Calculated properties

r²SCAN+U gives WO$_{2}$F (space group C2/c, no. 15) a cell volume per atom of 14.8 A^3/atom.
G0W0@r²SCAN gives PtLa$_{2}$BaO$_{5}$ (space group P4/mbm, no. 127) an offset of the lowest direct bandgap above the fundamental bandgap in one-shot GW before excitonic corrections of 0.27 eV.
r²SCAN+rVV10 predicts that the (010) face of Zn$_{2}$Ni$_{4}$Y$_{3}$ (space group Amm2, no. 38) (ISPIN = 1) has a surface energy γ of 1.63 J m-2.
r²SCAN+rVV10 predicts that AgIn5S8 (space group F-43m) has a net spin moment of 0.00 μB/atom.